Relaxed structures from a DFT study of an O vacancy near the interface of Al2O3 on In-terminated InP(001)

They can include metastable forms and reference structures, such as a clean host or a free molecule. Learned potentials proposed many of the starting structures, and made any amorphous part.

A periodic cell (Al58H2In56O97P48, charge +1, net moment 1 μB), relaxed in r2SCAN:
261
Lattice="11.8136 0 0 0 11.8136 0 0.3338 0.4991 31.6408" pbc="T T T"
In 6.476 5.686 0.014
In 0.475 0.131 0.064
O 7.93 10.891 0.064
In 9.011 3.046 0.164
In 2.766 3.296 0.197
In 11.502 6.319 0.171
In 6.085 0.055 0.388
In 8.931 9.258 0.892
In 2.941 9.115 1.027
P 4.53 4.738 1.531
P 7.424 1.777 1.698
P 10.311 4.652 1.692
P 7.34 7.492 1.744
P 1.553 1.712 1.8
P 1.371 7.412 1.838
P 10.654 10.787 1.865
P 4.588 10.657 2.024
In 5.913 3.28 3.135
In 8.984 0.32 3.202
In 0.041 3.203 3.174
In 3.092 6.074 3.198
In 8.869 6.105 3.241
In 6.005 8.995 3.349
In 0.063 9.114 3.308
In 2.999 0.345 3.364
P 4.566 1.784 4.733
P 10.401 1.784 4.738
P 1.58 4.624 4.671
P 7.407 4.647 4.724
P 10.387 7.583 4.706
P 7.534 10.57 4.67
P 4.451 7.586 4.762
P 1.584 10.566 4.772
In 6.038 0.233 6.145
In 0.113 6.129 6.141
In 0.067 0.258 6.176
In 3.04 3.198 6.204
In 8.918 3.217 6.21
In 5.977 6.136 6.214
In 3.039 9.106 6.249
In 8.961 9.096 6.189
P 1.569 1.71 7.669
P 7.478 1.7 7.676
P 4.509 4.663 7.693
P 10.441 4.681 7.653
P 1.553 7.602 7.671
P 7.469 7.632 7.665
P 4.559 10.592 7.658
P 10.432 10.573 7.666
In 3.073 0.246 9.126
In 8.964 0.232 9.143
In 6.005 3.185 9.137
In 11.904 3.193 9.132
In 3.04 6.145 9.146
In 8.977 6.167 9.119
In 6.005 9.109 9.147
In 11.896 9.086 9.133
P 4.539 1.718 10.629
P 10.45 1.702 10.622
P 1.551 4.687 10.623
P 7.506 4.677 10.586
P 4.539 7.603 10.617
P 10.438 7.616 10.642
P 1.589 10.562 10.579
P 7.49 10.572 10.631
In 3.027 9.066 12.048
In 0.13 0.208 12.07
In 6.051 0.269 12.097
In 3.049 3.217 12.057
In 8.982 3.216 12.061
In 6.056 6.149 12.076
In 11.906 6.142 12.132
In 8.949 9.086 12.101
P 1.578 1.741 13.524
P 4.562 4.669 13.534
P 4.537 10.536 13.472
P 7.533 1.772 13.571
P 10.442 4.642 13.618
P 1.559 7.648 13.614
P 7.525 7.582 13.62
P 10.451 10.551 13.552
In 3.095 12.046 14.887
In 9.092 0.335 15
In 5.991 3.192 15.045
In 3.123 6.17 14.974
In 6.033 9.152 14.976
In 11.892 3.118 15.071
In 8.966 6.072 15.132
In 11.796 9.034 15.105
P 7.551 10.677 16.34
P 4.717 1.455 16.429
P 1.708 4.596 16.415
P 1.435 10.759 16.364
P 4.585 7.649 16.498
P 7.458 4.599 16.637
P 10.534 1.656 16.678
P 10.508 7.417 16.725
In 2.842 9.094 17.545
In 3.082 2.866 17.613
In 8.894 9.079 17.729
In 6.329 6.457 17.942
In 9.039 3.139 18.124
In 0.527 5.978 18.133
In 6.485 0.346 18.215
In 0.422 0.365 18.28
O 1.411 7.811 18.415
O 7.244 8.145 18.627
O 1.583 2.027 18.865
O 8.024 1.567 19.11
H 9.83 4.312 19.136
O 4.347 3.297 19.23
O 2.289 10.106 19.378
O 8.382 10.304 19.475
O 3.37 6.054 19.701
Al 0.982 8.714 19.848
O 0.677 4.724 19.884
O 11.086 9.311 19.918
Al 4.583 4.88 19.975
O 6.067 5.843 19.972
Al 6.903 9.264 19.977
O 5.189 9.715 20.084
Al 1.097 3.015 20.241
O 11.474 11.763 20.157
Al 9.934 10.749 20.35
Al 3.557 9.912 20.604
O 11.952 7.26 20.826
Al 7.959 1.492 20.908
Al 4.367 2.508 20.884
O 6.224 2.267 21.026
O 11.374 2.536 20.958
Al 3.107 6.827 21.204
O 2.445 8.458 21.153
O 2.544 3.024 21.303
O 9.49 0.534 21.356
Al 0.426 5.648 21.367
O 7.139 8.22 21.425
O 4.712 4.135 21.613
Al 6.167 6.719 21.569
Al 10.813 8.485 21.584
O 8.506 3.135 21.679
Al 11.3 0.859 21.811
O 9.458 9.743 21.76
O 4.248 1.103 22.029
O 7.247 11.959 22.015
Al 10.238 3.344 22.097
Al 6.728 3.703 22.114
O 2.067 5.719 22.157
O 4.526 6.943 22.216
O 3.06 10.614 22.177
O 10.873 5.004 22.317
O 1.179 0.953 22.508
O 6.899 5.448 22.565
O 9.766 7.462 22.632
Al 5.901 1.023 22.71
Al 2.944 4.166 22.669
Al 8.346 8.63 22.744
O 0.248 9.213 22.654
Al 2.025 9.277 22.814
Al 2.818 0.428 22.867
Al 8.882 11.489 22.986
O 10.765 11.553 23.309
O 10.918 2.342 23.395
O 6.384 2.64 23.491
Al 10.172 6.073 23.635
O 1.494 3.782 23.783
Al 0.961 2.076 23.934
O 4.062 4.763 23.915
O 2.76 8.081 23.886
O 8.394 10.02 23.941
O 8.703 1.138 24.084
Al 3.732 6.573 24.068
O 7.524 7.704 24.057
Al 11.663 10.284 24.074
Al 7.187 6.009 24.266
O 2.808 1.308 24.413
O 8.887 5.184 24.425
O 1.633 10.277 24.402
O 6.035 0.399 24.478
O 11.631 6.398 24.601
Al 7.199 1.728 24.752
Al 1.065 5.128 24.933
O 5.227 6.818 24.946
Al 10.204 1.582 25.027
O 12.011 1.383 25.359
Al 4.976 4.579 25.422
O 6.724 4.736 25.396
O 2.521 5.943 25.446
Al 2.281 8.941 25.385
Al 8.07 8.946 25.352
O 10.868 9.534 25.441
O 6.253 9.531 25.607
O 9.338 7.561 25.799
O 10.13 3.268 25.943
Al 8.451 4.089 25.882
Al 11.253 7.758 25.942
Al 3.637 1.398 26.007
Al 5.983 11.226 25.98
O 4.566 2.956 26.109
Al 5.318 8.145 26.141
O 7.718 2.47 26.206
O 9.647 0.427 26.413
O 0.949 4.253 26.475
O 1.126 8.27 26.492
O 3.633 8.701 26.458
O 4.476 11.788 26.657
O 8.492 9.699 26.948
Al 10.162 10.505 26.923
Al 0.681 0.934 26.963
O 4.442 5.293 27.05
O 2.325 1.413 27.236
Al 11.314 3.545 27.243
Al 2.552 5.04 27.182
O 11.009 6.469 27.211
O 11.985 11.139 27.243
Al 9.245 6.596 27.272
O 6.502 7.419 27.291
O 6.852 12.053 27.33
O 8.586 4.989 27.436
Al 8.352 1.242 27.53
Al 2.518 8.019 27.846
Al 4.767 3.593 27.897
O 11.466 1.941 28.012
O 1.855 6.355 28.168
Al 5.505 6.279 28.319
Al 7.585 8.812 28.298
O 3.019 3.727 28.361
O 10.743 9.383 28.418
Al 5.336 12.095 28.496
O 4.833 2.004 28.583
Al 12.003 6.069 28.579
O 4.091 7.479 28.61
O 6.01 9.652 28.633
O 8.532 2.608 28.723
O 6.116 4.569 28.66
O 8.78 7.43 28.695
O 11.59 4.367 28.83
Al 0.341 10.327 28.781
Al 3.01 1.854 28.895
Al 7.847 4.187 28.912
O 1.925 9.472 28.907
O 9.184 12.044 28.941
O 3.63 11.879 29.272
Al 10.6 1.183 29.398
Al 5.12 8.519 29.608
Al 9.963 8.367 29.693
O 11.39 7.056 29.817
O 8.412 9.502 29.795
O 11.729 11.671 29.901
O 6.097 7.068 29.951
Al 2.971 10.471 29.986
Al 8.023 11.186 29.967
O 6.424 12 29.975
O 1.697 2.092 30.107
Al 0.541 3.446 30.169
O 8.115 4.787 30.604
O 10.88 2.435 30.717
O 4.127 9.354 30.736
H 4.279 2.98 30.839
O 1.272 4.698 31.167
O 10.399 8.484 31.425
O 2.102 10.853 31.452

A periodic cell (Al58H2In56O97P48, charge +2), relaxed in r2SCAN:
261
Lattice="11.8136 0 0 0 11.8136 0 0.3338 0.4991 31.6408" pbc="T T T"
In 6.449 5.718 0.004
In 0.475 0.14 0.066
O 7.946 10.905 0.076
In 8.991 3.072 0.164
In 2.761 3.321 0.202
In 11.491 6.341 0.166
In 6.097 0.053 0.421
In 8.941 9.274 0.919
In 2.94 9.109 1.014
P 4.549 4.729 1.546
P 7.449 1.772 1.717
P 10.33 4.649 1.691
P 1.584 1.704 1.8
P 1.388 7.397 1.839
P 7.362 7.485 1.751
P 10.683 10.782 1.883
P 4.602 10.626 2.031
In 9.016 0.313 3.222
In 0.068 3.192 3.173
In 5.941 3.271 3.152
In 3.114 6.062 3.208
In 8.894 6.09 3.248
In 0.095 9.097 3.319
In 3.03 0.329 3.369
In 6.029 8.974 3.364
P 4.614 1.748 4.747
P 1.624 4.59 4.683
P 7.456 4.617 4.742
P 10.433 7.549 4.72
P 7.583 10.534 4.683
P 10.455 1.758 4.756
P 4.497 7.549 4.783
P 1.633 10.533 4.784
In 0.124 0.222 6.189
In 6.095 0.194 6.158
In 3.09 3.161 6.215
In 8.973 3.185 6.226
In 0.164 6.092 6.155
In 6.03 6.099 6.232
In 9.015 9.058 6.205
In 3.091 9.072 6.263
P 7.555 1.644 7.696
P 1.643 1.655 7.693
P 4.579 4.605 7.713
P 10.516 4.626 7.678
P 1.626 7.546 7.693
P 7.543 7.574 7.692
P 4.636 10.533 7.679
P 10.51 10.515 7.687
In 3.161 0.19 9.139
In 9.057 6.107 9.141
In 9.051 0.175 9.158
In 0.167 3.133 9.154
In 6.079 3.123 9.151
In 3.116 6.086 9.163
In 0.166 9.028 9.156
In 6.079 9.043 9.168
P 7.607 4.585 10.611
P 1.71 10.48 10.605
P 7.579 10.507 10.648
P 4.632 1.647 10.663
P 10.557 1.616 10.661
P 1.65 4.607 10.653
P 4.639 7.512 10.654
P 10.536 7.542 10.673
In 6.156 0.199 12.118
In 3.147 3.143 12.091
In 9.073 3.116 12.087
In 6.157 6.04 12.1
In 3.145 8.985 12.082
In 9.041 9.02 12.104
In 0.278 11.949 12.091
In 0.195 6.057 12.154
P 4.683 10.444 13.523
P 10.588 10.46 13.544
P 1.727 1.646 13.598
P 7.64 1.668 13.641
P 4.702 4.534 13.598
P 10.555 4.526 13.635
P 1.692 7.541 13.646
P 7.633 7.489 13.625
In 9.286 0.263 14.999
In 3.275 6.071 14.997
In 6.165 9.031 15.015
In 3.253 11.933 14.953
In 0.175 3.009 15.113
In 9.054 5.953 15.106
In 11.893 8.911 15.097
In 6.099 3.05 15.154
P 7.934 10.385 16.334
P 1.479 10.71 16.347
P 1.88 4.449 16.414
P 4.903 1.239 16.629
P 4.68 7.597 16.566
P 7.539 4.565 16.676
P 10.654 7.214 16.679
P 10.635 1.569 16.776
In 2.876 9.05 17.524
In 3.162 2.695 17.664
In 6.477 6.463 17.988
In 9.252 8.863 17.978
In 7.042 11.993 18.009
In 9.14 3.143 18.136
In 0.714 5.888 18.075
O 1.41 7.81 18.384
In 0.551 12.01 18.413
O 7.418 8.141 18.74
O 1.618 1.945 18.944
O 8.002 1.611 19.135
H 9.835 4.275 19.241
O 4.326 3.315 19.261
O 2.107 10.181 19.356
O 8.092 10.56 19.516
O 10.832 9.299 19.644
O 3.294 6.063 19.68
Al 0.857 8.727 19.759
O 0.638 4.719 19.868
O 5.07 9.777 19.934
Al 4.536 4.918 19.962
O 6.011 5.897 19.979
Al 6.802 9.306 19.97
O 11.397 11.691 20.238
Al 1.066 3.007 20.254
Al 9.755 10.865 20.349
Al 3.441 9.952 20.54
O 11.832 7.318 20.739
Al 7.872 1.559 20.944
O 11.325 2.538 20.947
Al 4.318 2.558 20.923
O 6.167 2.314 21.045
O 2.363 8.484 21.076
Al 3.03 6.854 21.178
O 2.501 3.062 21.326
Al 0.338 5.693 21.314
O 9.402 0.595 21.369
O 6.989 8.304 21.449
Al 10.688 8.495 21.526
O 4.668 4.196 21.614
Al 6.083 6.762 21.584
O 9.352 9.711 21.631
O 8.443 3.187 21.692
Al 11.234 0.877 21.839
O 4.193 1.132 22.044
Al 10.187 3.375 22.082
Al 6.657 3.765 22.135
O 1.967 5.764 22.118
O 2.99 10.64 22.125
O 7.176 12.027 22.062
O 4.438 6.979 22.197
O 10.802 5.048 22.283
O 1.12 0.977 22.514
O 11.967 9.277 22.527
O 6.832 5.51 22.581
O 9.683 7.491 22.607
Al 2.862 4.227 22.672
Al 8.259 8.675 22.724
Al 1.938 9.3 22.75
Al 5.827 1.075 22.762
Al 2.756 0.44 22.869
Al 8.782 11.601 23.038
O 10.666 11.576 23.286
O 10.864 2.369 23.383
O 6.304 2.701 23.514
Al 10.1 6.109 23.627
O 1.433 3.824 23.784
O 2.671 8.105 23.829
Al 0.916 2.111 23.936
O 3.998 4.806 23.912
O 8.362 10.069 23.901
Al 11.576 10.301 24.018
O 8.636 1.233 24.114
Al 3.679 6.621 24.08
O 7.489 7.76 24.056
Al 7.096 6.078 24.291
O 1.544 10.29 24.326
O 2.755 1.311 24.419
O 8.818 5.235 24.429
O 5.985 0.456 24.512
O 11.569 6.439 24.578
Al 7.122 1.806 24.796
Al 1.006 5.177 24.934
O 5.2 6.895 24.904
Al 10.152 1.653 25.054
Al 2.216 8.974 25.335
Al 8.043 8.993 25.342
O 11.959 1.428 25.357
Al 4.925 4.549 25.401
O 6.662 4.77 25.392
O 2.464 6.001 25.432
O 10.814 9.566 25.407
O 6.23 9.58 25.595
O 9.299 7.6 25.797
O 10.09 3.327 25.945
Al 8.403 4.145 25.887
Al 11.202 7.794 25.934
Al 3.593 1.393 26.015
Al 5.951 11.261 26.007
O 4.535 2.943 26.096
Al 5.283 8.199 26.131
O 7.673 2.532 26.24
O 9.603 0.475 26.41
O 3.581 8.745 26.394
O 0.911 4.292 26.469
O 1.076 8.312 26.463
O 4.434 11.795 26.673
O 8.464 9.749 26.933
Al 10.131 10.549 26.916
Al 0.637 0.97 26.959
O 4.402 5.303 27.009
O 2.285 1.428 27.241
Al 2.517 5.071 27.175
O 10.975 6.496 27.199
O 11.942 11.171 27.223
Al 11.279 3.588 27.251
Al 9.209 6.633 27.271
O 6.482 7.449 27.256
O 6.818 12.098 27.344
O 8.543 5.031 27.44
Al 8.321 1.284 27.552
Al 2.484 8.061 27.804
Al 4.733 3.612 27.89
O 11.428 1.977 28.006
O 1.825 6.398 28.148
O 2.986 3.751 28.342
Al 5.484 6.303 28.279
Al 7.564 8.856 28.286
O 10.714 9.412 28.401
O 4.077 7.519 28.534
Al 5.314 12.118 28.527
O 4.802 2.027 28.583
O 6.08 4.596 28.636
Al 11.975 6.105 28.57
O 5.977 9.681 28.603
O 8.505 2.646 28.739
O 8.749 7.469 28.69
O 11.575 4.403 28.834
Al 0.314 10.356 28.763
Al 2.981 1.875 28.899
Al 7.811 4.22 28.917
O 1.9 9.505 28.875
O 9.169 12.08 28.944
O 3.607 11.904 29.288
Al 10.588 1.214 29.406
Al 5.092 8.538 29.572
Al 9.939 8.4 29.689
O 11.363 7.086 29.811
O 8.386 9.536 29.782
O 6.054 7.082 29.927
O 11.722 11.698 29.89
Al 2.942 10.485 29.977
Al 8.021 11.218 29.983
O 6.414 12.018 29.997
O 1.671 2.117 30.107
Al 0.525 3.478 30.177
O 8.084 4.812 30.607
O 10.864 2.465 30.718
O 4.095 9.355 30.707
H 4.253 3.047 30.792
O 1.266 4.725 31.173
O 10.389 8.517 31.417
O 2.082 10.847 31.452

A periodic cell (Al58H2In56O97P48, charge +1, net moment 1 μB), relaxed in r2SCAN:
261
Lattice="11.8136 0 0 0 11.8136 0 0.3338 0.4991 31.6408" pbc="T T T"
In 6.464 5.695 0.01
In 0.47 0.133 0.072
O 7.937 10.896 0.058
In 9.006 3.065 0.177
In 2.76 3.306 0.205
In 11.499 6.334 0.178
In 6.094 0.061 0.391
In 8.934 9.267 0.903
In 2.934 9.123 1.022
P 4.532 4.739 1.534
P 7.429 1.782 1.705
P 10.316 4.661 1.697
P 7.341 7.496 1.742
P 1.556 1.715 1.803
P 1.375 7.418 1.843
P 10.658 10.792 1.876
P 4.588 10.66 2.016
In 5.92 3.285 3.147
In 8.991 0.328 3.219
In 0.047 3.207 3.185
In 3.098 6.08 3.207
In 8.872 6.112 3.25
In 0.072 9.12 3.323
In 3.007 0.349 3.371
In 6.007 9.001 3.353
P 4.575 1.785 4.74
P 1.59 4.626 4.677
P 7.418 4.65 4.734
P 10.396 7.585 4.714
P 7.541 10.572 4.675
P 10.412 1.789 4.752
P 4.462 7.589 4.771
P 1.597 10.568 4.783
In 6.05 0.236 6.16
In 0.082 0.261 6.194
In 3.051 3.201 6.216
In 8.931 3.223 6.231
In 0.124 6.131 6.155
In 5.991 6.141 6.23
In 8.972 9.1 6.201
In 3.054 9.111 6.269
P 1.587 1.713 7.683
P 7.493 1.699 7.691
P 4.525 4.662 7.702
P 10.46 4.682 7.672
P 1.569 7.598 7.684
P 7.487 7.635 7.679
P 4.578 10.596 7.677
P 10.445 10.573 7.677
In 9 6.175 9.14
In 0.098 9.084 9.149
In 8.982 0.232 9.165
In 3.093 0.254 9.15
In 0.111 3.193 9.157
In 6.019 3.186 9.157
In 3.059 6.141 9.165
In 6.032 9.115 9.171
P 10.475 1.694 10.641
P 1.58 4.679 10.649
P 7.528 4.678 10.595
P 4.563 7.603 10.627
P 1.609 10.557 10.587
P 4.559 1.724 10.658
P 10.461 7.619 10.669
P 7.521 10.569 10.662
In 0.152 0.19 12.094
In 6.075 0.269 12.126
In 3.073 3.217 12.108
In 9.002 3.216 12.072
In 6.088 6.156 12.091
In 3.051 9.066 12.058
In 11.94 6.141 12.157
In 8.99 9.095 12.151
P 4.557 10.525 13.489
P 1.599 1.715 13.552
P 7.564 1.77 13.584
P 10.474 4.634 13.622
P 4.591 4.702 13.563
P 7.549 7.583 13.65
P 1.591 7.657 13.638
P 10.494 10.55 13.613
In 3.11 12.016 14.924
In 6.036 3.213 15.048
In 3.178 6.228 15.02
In 6.049 9.152 15.01
In 9.157 0.389 15.052
In 11.848 3.043 15.091
In 8.999 6.052 15.139
In 11.853 9.026 15.167
P 1.752 4.555 16.339
P 7.576 10.691 16.333
P 4.762 1.449 16.398
P 1.557 10.654 16.472
P 4.629 7.679 16.604
P 10.672 1.536 16.745
P 7.522 4.582 16.662
P 10.543 7.401 16.751
In 3.107 2.84 17.557
In 8.914 9.094 17.701
In 3.07 9.214 17.863
In 0.626 5.928 18.047
In 6.424 6.465 17.951
In 9.153 3.056 18.075
In 6.5 0.348 18.212
O 1.45 7.857 18.41
O 7.278 8.181 18.675
In 1.03 11.825 18.66
O 1.676 1.981 18.882
O 8.063 1.542 19.1
O 4.37 3.275 19.177
H 9.835 4.234 19.169
O 2.858 10.747 19.41
O 8.506 10.314 19.46
O 3.382 6.003 19.623
O 0.718 4.668 19.855
Al 4.606 4.845 19.931
Al 0.758 8.341 19.895
O 6.071 5.835 19.968
O 11.08 9.25 19.983
Al 7.033 9.336 20.022
Al 1.145 2.963 20.231
O 5.474 10.102 20.214
O 11.617 11.659 20.317
Al 10.001 10.744 20.379
Al 4.385 2.426 20.784
Al 4.025 10.907 20.751
Al 7.992 1.483 20.884
O 11.719 7.096 20.856
O 6.253 2.262 20.985
O 11.442 2.497 21.003
O 2.208 8.347 20.977
Al 3.089 6.822 21.093
O 9.542 0.528 21.343
O 2.584 2.926 21.315
Al 0.407 5.527 21.362
O 7.138 8.209 21.439
O 4.378 0.744 21.563
O 4.714 4.076 21.568
Al 6.149 6.718 21.55
O 8.505 3.109 21.696
Al 10.738 8.447 21.66
O 9.438 9.733 21.79
Al 11.324 0.824 21.868
O 7.299 11.944 21.996
Al 10.231 3.294 22.085
Al 6.693 3.678 22.086
O 2.072 5.686 22.084
O 4.48 6.964 22.153
O 10.861 4.941 22.343
O 3.085 10.521 22.277
O 1.159 0.867 22.647
Al 5.887 0.945 22.618
Al 2.979 4.135 22.616
O 6.867 5.432 22.552
Al 2.024 9.12 22.563
O 9.709 7.44 22.701
O 12.051 9.144 22.71
Al 8.296 8.615 22.784
Al 8.871 11.473 22.989
O 10.735 11.525 23.343
O 10.907 2.321 23.407
O 6.296 2.58 23.434
Al 2.456 11.769 23.389
Al 10.165 6.026 23.639
O 1.506 3.787 23.754
O 2.69 8.082 23.816
Al 0.92 2.122 23.924
O 4.058 4.772 23.867
Al 3.694 6.573 24.006
O 8.368 10.006 23.961
O 8.691 1.134 24.072
O 7.469 7.687 24.085
Al 11.63 10.254 24.075
Al 7.205 5.975 24.24
O 8.873 5.152 24.42
O 1.641 10.422 24.399
O 6.018 12.162 24.428
O 2.898 1.251 24.459
O 11.62 6.375 24.595
Al 7.16 1.708 24.699
Al 1.068 5.121 24.918
O 5.154 6.808 24.941
Al 10.188 1.573 25.036
Al 2.271 8.961 25.309
O 12.022 1.411 25.368
Al 4.943 4.65 25.409
O 6.699 4.739 25.383
O 2.518 5.944 25.416
Al 8.041 8.928 25.372
O 10.863 9.522 25.448
O 6.236 9.522 25.611
O 9.325 7.551 25.793
O 10.113 3.261 25.949
Al 8.425 4.072 25.884
Al 11.237 7.744 25.927
Al 5.977 11.22 25.965
Al 3.668 1.424 26.058
O 4.546 3.007 26.101
Al 5.293 8.135 26.128
O 7.689 2.452 26.158
O 9.641 0.422 26.403
O 1.12 8.289 26.418
O 3.611 8.739 26.391
O 0.946 4.253 26.46
O 4.485 11.79 26.67
O 8.488 9.695 26.95
Al 10.154 10.505 26.929
Al 0.684 0.949 26.972
O 4.421 5.323 27.057
Al 11.309 3.551 27.238
Al 2.542 5.052 27.18
O 11.002 6.478 27.211
O 11.978 11.152 27.233
O 2.328 1.422 27.257
Al 9.233 6.596 27.273
O 6.498 7.423 27.274
O 6.852 12.045 27.313
O 8.57 4.99 27.426
Al 8.339 1.242 27.509
Al 2.508 8.054 27.795
Al 4.758 3.615 27.885
O 11.458 1.95 28.011
O 1.842 6.39 28.133
Al 5.496 6.295 28.309
Al 7.58 8.819 28.301
O 3.013 3.747 28.365
O 10.743 9.389 28.414
O 4.827 2.012 28.547
O 4.089 7.527 28.549
Al 5.341 12.098 28.493
O 6.105 4.584 28.649
Al 12 6.083 28.58
O 6.012 9.665 28.635
O 8.499 2.613 28.688
O 8.772 7.432 28.697
O 11.597 4.379 28.818
Al 0.335 10.344 28.776
Al 3.012 1.87 28.914
Al 7.831 4.192 28.909
O 1.922 9.495 28.872
O 9.182 12.053 28.929
O 3.639 11.895 29.287
Al 10.595 1.192 29.397
Al 5.106 8.534 29.593
Al 9.959 8.375 29.694
O 11.384 7.064 29.819
O 8.414 9.51 29.788
O 6.062 7.071 29.943
O 11.724 11.683 29.898
Al 2.962 10.481 29.976
Al 8.026 11.196 29.963
O 6.431 12.018 29.969
O 1.685 2.099 30.108
Al 0.534 3.456 30.17
O 8.104 4.788 30.598
O 10.864 2.453 30.707
O 4.107 9.354 30.723
H 4.251 2.989 30.815
O 1.269 4.71 31.16
O 10.4 8.5 31.423
O 2.085 10.849 31.439
